First-principles data

Within DFT (PBE), the (100) face of ordered W₀.₆Mo₀.₄ (C2/m) (d_slab = 6.4 Å) is found to have a density of electronic states g(E) within roughly 0.2 eV on either side of the Fermi level of 0.975 states/eV per atom.

Within DFT-LDA, the (111) face of bcc In (d_slab = 20.4 Å) (remark: doubtful) is found to have a density of electronic states g(E) within roughly 0.2 eV on either side of the Fermi level of 0.448 states/eV per atom.

Within DFT (PBE), anti-NiAs-type NbN is found to have a density of electronic states g(E) within roughly 0.2 eV on either side of the Fermi level of 0.197 states/eV per atom and a mean Fermi velocity ⟨vF⟩ of 4.831 10⁵ m/s.

LaY (R-3m) was studied in DFT (PBE), where its density of electronic states g(E) within roughly 0.2 eV on either side of the Fermi level equals 1.284 states/eV per atom.